Calculated properties

DFT-r2SCAN gives trigonal CuO2Sc (P3m1) (cell parameters taken from CuGaO2) (remark: doubtful) a density of states within about 0.2 eV of the Fermi level of 0.137 states/eV per atom.
SCAN gives tetragonal O2Sb (I41/amd) a density of states within about 0.2 eV of the Fermi level of 0.211 states/eV per atom.
DFT-PBEsol gives tetragonal IrPd3Si4 (P4mm) a density of states within about 0.2 eV of the Fermi level of 0.206 states/eV per atom.
DFT-PBE gives orthorhombic Ca2PtZn (Amm2) (+0.8% uniaxial strain parallel to [010]) a density of states within about 0.2 eV of the Fermi level of 0.565 states/eV per atom, a mean Fermi velocity of 4.876 10⁵ m/s, an energy relative to the unstrained cell of 0.061 meV/atom and a uniaxial stress, positive in tension of 0.283 GPa.
DFT-r2SCAN gives an atomically thin sheet of MoReS4 a density of states within about 0.2 eV of the Fermi level of 0.470 states/eV per atom.
DFT (LDA) predicts that orthorhombic Al3Cu2Ir (Cmmm) (+1.2% equibiaxial strain in (001)) has a density of states within about 0.2 eV of the Fermi level of 0.248 states/eV per atom, an energy relative to the unstrained cell of 1.938 meV/atom and a mean in-plane stress, positive in tension of 1.940 GPa.
DFT-r2SCAN gives hexagonal AlBi3Sc2 (P-6m2) a density of states within about 0.2 eV of the Fermi level of 0.311 states/eV per atom.
rVV10 gives GaAlNSb (P3m1) a density of states within about 0.2 eV of the Fermi level of 0.285 states/eV per atom.
DFT (LDA) predicts that rhombohedral MnNi (R-3m) has a density of states within about 0.2 eV of the Fermi level of 1.576 states/eV per atom and a mean Fermi velocity of 2.937 10⁵ m/s.
LAK gives WC-type NNb (P-6m2) (+3% (0001) biaxial strain, out-of-plane dimension fixed) a density of states within about 0.2 eV of the Fermi level of 0.073 states/eV per atom.
DFT-r2SCAN gives tetragonal CuIrTi2 (P4/mmm) (cell parameters taken from Ti2CoCu) a density of states within about 0.2 eV of the Fermi level of 0.738 states/eV per atom and a mean Fermi velocity of 2.434 10⁵ m/s.
PBE+D3 gives orthorhombic CaGe2 (Cmmm) a density of states within about 0.2 eV of the Fermi level of 0.402 states/eV per atom.
DFT-r2SCAN gives Ta2Nb2C3Si (R3m) (-0.75% uniaxial strain along [0001]) a density of states within about 0.2 eV of the Fermi level of 0.515 states/eV per atom.
DFT-r2SCAN gives trigonal NiPtRu2 (P3m1) (remark: doubtful: the k-mesh, or the interpolation on it, may be too coarse) a density of states within about 0.2 eV of the Fermi level of 1.204 states/eV per atom.
DFT-PBE gives Mg2PtZn (P4/mmm) (on the lattice of Li2PtZn) a density of states within about 0.2 eV of the Fermi level of 0.297 states/eV per atom.
DFT-PBE predicts that TaRuRhCo (Pmmm) has a density of states within about 0.2 eV of the Fermi level of 0.887 states/eV per atom and a mean Fermi velocity of 3.848 10⁵ m/s.
DFT-PBE gives tetragonal Pd2Pt (I4/mmm) (+1% uniaxial strain parallel to [100]) a density of states within about 0.2 eV of the Fermi level of 2.089 states/eV per atom, an energy relative to the unstrained cell of 0.705 meV/atom and a uniaxial stress, positive in tension of 1.413 GPa.
DFT-PBEsol predicts that orthorhombic CaGe2HfMg (Cmmm) (-1% equibiaxial strain in (001)) has a density of states within about 0.2 eV of the Fermi level of 0.279 states/eV per atom, an energy relative to the unstrained cell of 2.037 meV/atom and a mean in-plane stress, positive in tension of -1.563 GPa.
DFT-r2SCAN predicts that hexagonal Cd4Sb2Se (P-6m2) has a density of states within about 0.2 eV of the Fermi level of 0.131 states/eV per atom.
AM05 predicts that tetragonal LiNaSc2Te4 (P4/mmm) (remark: doubtful) has a density of states within about 0.2 eV of the Fermi level of 0.181 states/eV per atom.
vdW-DF-C09 predicts that hexagonal CoFe (P-6m2) (cell parameters taken from TiCo) has a density of states within about 0.2 eV of the Fermi level of 1.252 states/eV per atom, a mean Fermi velocity of 2.568 10⁵ m/s, a spin polarisation near the Fermi level of -68.98 % and a largest spin moment on one atom of 2.779 μB. As measured, unstrained CoFe (CuZn type, Pm-3m) has an ordered moment of 3 μB (for Fe, ordered state).
DFT-PBEsol predicts that Co2ZrSi2 (I4/mmm) (+2.25% shear strain between [100] and [001]) has a density of states within about 0.2 eV of the Fermi level of 0.517 states/eV per atom, an energy relative to the unstrained cell of 2.560 meV/atom and a shear stress of 2.779 GPa.
DFT-r2SCAN gives AgZnGaAs2 (P2/m) a density of states within about 0.2 eV of the Fermi level of 0.323 states/eV per atom.
revPBE+D3(BJ) gives Sn2GeSi (Pmm2) (+1.5% biaxial strain in the (100) plane, other dimensions held) a density of states within about 0.2 eV of the Fermi level of 0.062 states/eV per atom.
DFT-PBE predicts that Ga2AlNSb2 (Imm2) has a density of states within about 0.2 eV of the Fermi level of 0.313 states/eV per atom.
DFT-PBE predicts that monoclinic CoGe2Ni3Si2 (Pm) (+4.5% (001) biaxial strain, out-of-plane dimension fixed) has a density of states within about 0.2 eV of the Fermi level of 0.337 states/eV per atom.
DFT-PBE gives Ti5Nb (Pmm2) a density of states within about 0.2 eV of the Fermi level of 1.195 states/eV per atom.
DFT-PBE predicts that tetragonal LuO2 (P4/nmm) has a density of states within about 0.2 eV of the Fermi level of 0.338 states/eV per atom.
DFT-PBE predicts that orthorhombic CdO4Sn3 (Amm2) (cell parameters taken from Sn3ZnO4) has a density of states within about 0.2 eV of the Fermi level of 0.055 states/eV per atom.
r²SCAN+rVV10 gives trigonal S3SeTiW (P3m1) (P = 6 GPa) a density of states within about 0.2 eV of the Fermi level of 0.255 states/eV per atom.
DFT-PBE predicts that LiSbS2 (Pmmm) has a density of states within about 0.2 eV of the Fermi level of 0.374 states/eV per atom and a mean Fermi velocity of 5.093 10⁵ m/s.
DFT-PBEsol gives HfTiNb2Si4 (Pm) (-0.75% biaxial strain in the (100) plane) a density of states within about 0.2 eV of the Fermi level of 0.476 states/eV per atom, an energy relative to the unstrained cell of 2.097 meV/atom and a mean in-plane stress, positive in tension of -2.710 GPa.